Simulation summary

Crystal, System, Theory, Remark, Result
complex of substitutional iron on the titanium site and one oxygen vacancy at a (100) 180° domain wall in tetragonal BaTiO3, "a and b axes locked to SrTiO3, migration of a wall held planar, one defect pair per 65 Å² of wall, overall charge +1, nonpolar parent-cell positions (0.5, 0.5, 0.5) and (0.5, 0, 0.5)", r2SCAN on r2SCAN+rVV10 geometries, not checked against measurements; sensitive to the k-mesh, activation energy for motion of an equal area of pristine domain wall 0.312 eV
"amorphous Si2N2O with 1.7 NH2, 3.4 OH and 3.4 NH per nm²", "etch step (*N)(*O)2SiF + HF(g) + HF(g) → (*O)2SiF2 + *NH + HF(g) (HF breaking the Si-N back bond, with a second HF as the proton's relay), at the Si that starts bonded to F at 1.59, O at 1.62, O at 1.62 and N at 1.70 Å, whose 1.70 Å bond breaks, 1.18 nm² cell", HSE06-D3(BJ)//r2SCAN+rVV10, "one patch of a glass that a learned potential made; one site of one small amorphous model; the surface is metastable, as it has a lower form", "position of the slab's highest filled level prior to reaction, with the vacuum level set to zero -6.69 eV; slab conduction band minimum (CBM) including surface states, relative to vacuum, before reaction -1.42 eV"
1−/2− redox pair of [TiCl5(H2O)] in aqueous solution, -, PBE0-D3(BJ)/SMD//B3LYP-D4 with 12 explicit outer waters, the method's mean absolute error on like measurements is 0.19 V, standard half-cell reduction potential versus SHE 0.41 V
4H-SiC, "Mo_i defect, 4H polytype, charge +2, spin 1, about Cs symmetry, nucleus: Si with 4 C at 1.88 to 1.89 Å, 3.66 Å from the atom with the most spin, mean of 2 alike", PBEsol on HSE06 geometries, the ground state is unsure, Voronoi spin population of the atom 0.008 electrons
isolated Cu adatom at the B-type step (triangular microfacet) on Ag(111), -, transition-state theory on PBEsol with r2SCAN+rVV10's prefactor, the same calculation in r2SCAN+rVV10 missed its lab check on barriers, step-edge diffusion hop rate per path along the lower side of the step at 25 °C 6.9e+06 s⁻¹; step-edge diffusion hop rate per path along the lower side of the step at 100 °C 8.7e+07 s⁻¹; step-edge diffusion hop rate per path along the lower side of the step at 250 °C 1.6e+09 s⁻¹; step-edge diffusion hop rate per path along the lower side of the step at 400 °C 7.8e+09 s⁻¹
bilayer of H-WSeTe (Se-W-Te from the bottom) in AbA AcA stacking, "site order: bottom to top, uppercase = anion", rev-vdW-DF2, not checked against measurements; sensitive to the choice of valence shells, E − E(AbA BaB) 87.23 meV per unit cell; interlayer gap Δz between the interfacial atomic planes 3.917 Å
ferroelectric orthorhombic HfO2, "(O_i–Ti_Hf) defect complex, charge -1, spin 1/2, about C1 symmetry, nucleus: O with 1 O at 2.02 Å and 3 Hf at 2.06 to 2.35 Å, part of the defect and with the most spin", r2SCAN on HSE06 geometries, this charge is never the stable one; the electron may be partly the host's own, C_Q(¹⁷O) -7.10 MHz; Voronoi spin population of the atom 0.509 electrons
Zn at an Zr site in a-Ru50Zr50, site average, DFT-r2SCAN, this method missed its lab check; a learned potential made the glass; only 1 site gave a value; sites were chosen for an easy hop of the host's atom, "ΔQ relative to Zr self-diffusion (ΔE_m − E_b, vacancy mechanism, E_b > 0 for attraction) -0.03 eV"
"Al(C2H5)Cl adsorbate on NiAl(100), Al-terminated", -, RPBE//rev-vdW-DF2, the same calculation in rev-vdW-DF2 missed its lab check, "formation energy ΔE_f with respect to solid aluminum and gaseous CH4, HCl and H2 -0.54 eV"
ZnO, "Ru_Zn defect, charge 0, spin 2, about Cs symmetry, nucleus: O with 4 Zn at 1.97 to 1.98 Å, 3.59 Å from the atom with the most spin", DFT-HSE06, -, a_iso(¹⁷O) -0.52 MHz; uniaxial hyperfine constant b of the oxygen-17 nucleus (A∥ = a + 2b) -0.33 MHz; C_Q(¹⁷O) -0.25 MHz; nuclear quadrupole coupling asymmetry η 0.77; Voronoi spin population of the atom 0.004 electrons; integrated p spin density inside the atomic PAW sphere 0.002 electrons
the gas-phase dissociative ionization e⁻ + WCl5(OSiMe3) → WCl5 + OSiMe3⁺ (rearranged) + 2 e⁻, -, ωB97M-V//ωB97X-D3(BJ), not checked against measurements, thermochemical threshold at 0 K 9.31 eV
Be-doped cubic BN (F-43m) with 3.12% of the B sites substituted (2.7×10²¹ cm⁻³), "neutral dopants arranged periodically, fixed undoped r2SCAN cell, without spin-orbit interaction", TASK on r2SCAN geometries, the same calculation in HSE06 missed its lab check, "computed bandgap shift upon doping, measured between the host-like band edges -0.016 eV"